DFT results

Task: estimate the DFT (PBEsol) result for tetragonal InPd₅As (space group P4/mmm).
Answer: intrinsic resistivity at 300 K 11.6 micro-ohm cm